We ran r2SCAN on monoclinic Hf0.5Zr0.5O2 of space group P21/c doped with Y at a 6.25% cation-site fraction and Cl at a 3.12% anion-site fraction (relaxed lattice parameters and positions (zero stress), one Hf15Zr15Y2O62Cl2 SQS, no configurational averaging) (remark: not checked against measurements) and found that its short lattice constant of the pseudocubic cell is 5.163 Å, its second-longest pseudocubic lattice parameter is 5.279 Å and its longest pseudocubic lattice parameter is 5.294 Å. When (Si, Ti) co-doped monoclinic HfO2 (P21/c) with 6.25% Si and 6.25% Ti on the cation sites (relaxed lattice parameters and positions (zero stress), one Hf28Si2Ti2O64 SQS, no configurational averaging) is calculated with r2SCAN (remark: not checked against measurements; a more distorted form of the stress-free monoclinic phase is lower), the short lattice constant of the pseudocubic cell is 5.069 Å, the second-longest pseudocubic lattice parameter is 5.098 Å and the longest pseudocubic lattice parameter is 5.325 Å. We ran r2SCAN on Hf0.5Zr0.5O2 in the tetragonal P42/nmc phase with 6.25% zinc and 6.25% tungsten substitution on the cation sublattice (relaxed lattice parameters and positions (zero stress), one Hf14Zr14Zn2W2O64 SQS, no configurational averaging) (remark: not checked against measurements; the tetragonal cell has distorted in this method) and found that its short lattice constant of the pseudocubic cell is 5.073 Å, its second-longest pseudocubic lattice parameter is 5.086 Å and its longest pseudocubic lattice parameter is 5.276 Å. When Hf0.25Zr0.75O2 in the tetragonal P42/nmc structure with Al replacing 6.25% of the cations, charge-balanced by vacancies on 1.56% of the O sites (relaxed lattice parameters and positions (zero stress), one Zr23Hf7Al2O63 SQS, no configurational averaging) is calculated with r2SCAN+rVV10 (remark: not checked against measurements), the short lattice constant of the pseudocubic cell is 5.057 Å, the second-longest pseudocubic lattice parameter is 5.057 Å and the longest pseudocubic lattice parameter is 5.189 Å. We ran LDA on polar orthorhombic (Pca21) HfO2 with Er on 6.25% of the cation sites and compensating vacancies on 1.56% of the O sites (on a (001) polar-phase template at 0% epitaxial strain, in its own energetically favored orientation, one Hf30Er2O63 quasirandom configuration) (remark: not checked against measurements) and found that its short lattice constant of the pseudocubic cell is 4.991 Å, its second-longest pseudocubic lattice parameter is 5.025 Å and its longest pseudocubic lattice parameter is 5.193 Å. We ran r2SCAN on monoclinic (P21/c) ZrO2 with Zn on 6.25% of the cation sites and Mo on 6.25% of the cation sites (stress-free, one quasi-random Zr28Zn2Mo2O64 cell) (remark: not checked against measurements) and found that its short lattice constant of the pseudocubic cell is 5.134 Å, its second-longest pseudocubic lattice parameter is 5.200 Å and its longest pseudocubic lattice parameter is 5.321 Å. When monoclinic (P21/c) Hf0.5Zr0.5O2 with Gd on 6.25% of the cation sites, Si on 3.12% of the cation sites and compensating vacancies on 1.56% of the O sites (stress-free, one quasi-random Zr15Hf14Gd2SiO63 cell) is calculated with HSE06 (remark: not checked against measurements), the short lattice constant of the pseudocubic cell is 5.175 Å, the second-longest pseudocubic lattice parameter is 5.194 Å and the longest pseudocubic lattice parameter is 5.348 Å. We ran r2SCAN on Eu-doped antipolar orthorhombic Pbca Hf0.5Zr0.5O2 with 18.8% Eu on the cation sites and 4.69% charge-compensating O vacancies on the O sites (relaxed lattice parameters and positions (zero stress), one Hf13Zr13Eu6O61 SQS, no configurational averaging) (remark: not checked against measurements; the antipolar phase is strongly distorted; a more distorted form of the stress-free antipolar phase is lower) and found that its short lattice constant of the pseudocubic cell is 5.130 Å, its second-longest pseudocubic lattice parameter is 5.171 Å and its longest pseudocubic lattice parameter is 5.255 Å. When polar orthorhombic (Pca21) HfO2 with Y on 12.5% of the cation sites and compensating vacancies on 3.12% of the O sites (on a (111) polar-phase template at -2% epitaxial strain, in its own energetically favored orientation, one Hf28Y4O62 quasirandom configuration) is calculated with LDA (remark: not checked against measurements), the short lattice constant of the pseudocubic cell is 5.003 Å, the second-longest pseudocubic lattice parameter is 5.037 Å and the longest pseudocubic lattice parameter is 5.143 Å. When antipolar orthorhombic ZrO2 (space group Pbca) in which lanthanum substitutes for 6.25% of the cations and hydrogen for 3.12% of the anions (relaxed lattice parameters and positions (zero stress), one Zr30La2O62H2 SQS, no configurational averaging) is calculated with r2SCAN (remark: not checked against measurements), the short lattice constant of the pseudocubic cell is 5.078 Å, the second-longest pseudocubic lattice parameter is 5.136 Å and the longest pseudocubic lattice parameter is 5.292 Å. When (Ba, Mo) co-doped monoclinic HfO2 (P21/c) with 3.12% Ba and 3.12% Mo on the cation sites (relaxed lattice parameters and positions (zero stress), one Hf30BaMoO64 SQS, no configurational averaging) is calculated with r2SCAN+rVV10 (remark: not checked against measurements), the short lattice constant of the pseudocubic cell is 5.110 Å, the second-longest pseudocubic lattice parameter is 5.207 Å and the longest pseudocubic lattice parameter is 5.248 Å. We ran PBEsol on Mg,Mo co-doped antipolar orthorhombic Pbca ZrO2 with 3.12% Mg and 3.12% Mo on the cation sites (relaxed lattice parameters and positions (zero stress), one Zr30MgMoO64 SQS, no configurational averaging) (remark: not checked against measurements) and found that its short lattice constant of the pseudocubic cell is 5.013 Å, its second-longest pseudocubic lattice parameter is 5.066 Å and its longest pseudocubic lattice parameter is 5.236 Å. We ran PBEsol on Ho-doped antipolar orthorhombic Pbca ZrO2 with 6.25% Ho on the cation sites and 1.56% charge-compensating O vacancies on the O sites (relaxed lattice parameters and positions (zero stress), one Zr30Ho2O63 SQS, no configurational averaging) (remark: not checked against measurements) and found that its short lattice constant of the pseudocubic cell is 5.038 Å, its second-longest pseudocubic lattice parameter is 5.100 Å and its longest pseudocubic lattice parameter is 5.259 Å. We ran r2SCAN on polar orthorhombic (Pca21) ZrO2 with Be on 3.12% of the cation sites and compensating vacancies on 1.56% of the O sites (on a (001) polar-phase template at 0% epitaxial strain, in its own energetically favored orientation, one Zr31BeO63 quasirandom configuration) (remark: not checked against measurements) and found that its short lattice constant of the pseudocubic cell is 5.089 Å, its second-longest pseudocubic lattice parameter is 5.090 Å and its longest pseudocubic lattice parameter is 5.286 Å. We ran PBEsol on antipolar orthorhombic (Pbca) ZrO2 with Y on 6.25% of the cation sites and Mo on 3.12% of the cation sites (stress-free, one quasi-random Zr29Y2MoO64 cell) (remark: not checked against measurements) and found that its short lattice constant of the pseudocubic cell is 5.034 Å, its second-longest pseudocubic lattice parameter is 5.083 Å and its longest pseudocubic lattice parameter is 5.254 Å. We ran r2SCAN+rVV10 on Ge,Ce co-doped antipolar orthorhombic Pbca Hf0.5Zr0.5O2 with 6.25% Ge and 6.25% Ce on the cation sites (relaxed lattice parameters and positions (zero stress), one Hf14Zr14Ge2Ce2O64 SQS, no configurational averaging) (remark: not checked against measurements) and found that its short lattice constant of the pseudocubic cell is 5.030 Å, its second-longest pseudocubic lattice parameter is 5.076 Å and its longest pseudocubic lattice parameter is 5.231 Å. When antipolar orthorhombic (Pbca) Hf0.5Zr0.5O2 with Ti on 12.5% of the cation sites (clamped to the polar phase's (111) plane at +2% biaxial strain, in its own lowest orientation, one quasi-random Hf14Zr14Ti4O64 cell) is calculated with r2SCAN+rVV10 (remark: not checked against measurements), the short lattice constant of the pseudocubic cell is 5.018 Å, the second-longest pseudocubic lattice parameter is 5.074 Å and the longest pseudocubic lattice parameter is 5.260 Å. When HfO2 in the orthorhombic Pbcn structure with 12.5% Pr on the cation sublattice and 3.12% charge-compensating vacancies on the O sublattice (relaxed lattice parameters and positions (zero stress), one Hf28Pr4O62 SQS, no configurational averaging) is calculated with r2SCAN (remark: not checked against measurements), the short lattice constant of the pseudocubic cell is 5.034 Å, the second-longest pseudocubic lattice parameter is 5.224 Å and the longest pseudocubic lattice parameter is 5.631 Å. We ran r2SCAN on monoclinic (P21/c) Hf0.5Zr0.5O2 with Sr on 3.12% of the cation sites, compensating vacancies on 1.56% of the O sites and uncompensated vacancies on 1.56% of the O sites (stress-free, one quasi-random Zr16Hf15SrO62 cell) (remark: not checked against measurements) and found that its short lattice constant of the pseudocubic cell is 5.138 Å, its second-longest pseudocubic lattice parameter is 5.216 Å and its longest pseudocubic lattice parameter is 5.311 Å. We ran r2SCAN on (Y, V) co-doped monoclinic HfO2 (P21/c) with 9.38% Y and 9.38% V on the cation sites (relaxed lattice parameters and positions (zero stress), one Hf26Y3V3O64 SQS, no configurational averaging) (remark: not checked against measurements) and found that its short lattice constant of the pseudocubic cell is 5.114 Å, its second-longest pseudocubic lattice parameter is 5.151 Å and its longest pseudocubic lattice parameter is 5.355 Å. We ran r2SCAN+rVV10 on P42/nmc tetragonal HfO2:(Al,H), Al on 6.25% of cation sites, H on 3.12% of anion sites (relaxed lattice parameters and positions (zero stress), one Hf30Al2O62H2 SQS, no configurational averaging) (remark: not checked against measurements) and found that its short lattice constant of the pseudocubic cell is 5.024 Å, its second-longest pseudocubic lattice parameter is 5.034 Å and its longest pseudocubic lattice parameter is 5.178 Å. When Mg-doped antipolar orthorhombic Pbca Hf0.5Zr0.5O2 with 6.25% Mg on the cation sites and 3.12% charge-compensating O vacancies on the O sites (on a (111) polar-phase template at 0% epitaxial strain, in its own energetically favored orientation, one Hf15Zr15Mg2O62 quasirandom configuration) is calculated with PBEsol (remark: not checked against measurements), the short lattice constant of the pseudocubic cell is 5.009 Å, the second-longest pseudocubic lattice parameter is 5.082 Å and the longest pseudocubic lattice parameter is 5.210 Å. When Sc-doped antipolar orthorhombic Pbca HfO2 with 12.5% Sc on the cation sites and 3.12% charge-compensating O vacancies on the O sites (on a (111) polar-phase template at 0% epitaxial strain, in its own energetically favored orientation, one Hf28Sc4O62 quasirandom configuration) is calculated with LDA (remark: not checked against measurements), the short lattice constant of the pseudocubic cell is 4.979 Å, the second-longest pseudocubic lattice parameter is 5.008 Å and the longest pseudocubic lattice parameter is 5.157 Å. When monoclinic Hf0.5Zr0.5O2:S (P21/c, S on 1.56% of anion sites) (relaxed lattice parameters and positions (zero stress), one Hf16Zr16O63S SQS, no configurational averaging) is calculated with PBEsol (remark: not checked against measurements), the short lattice constant of the pseudocubic cell is 5.115 Å, the second-longest pseudocubic lattice parameter is 5.230 Å and the longest pseudocubic lattice parameter is 5.251 Å.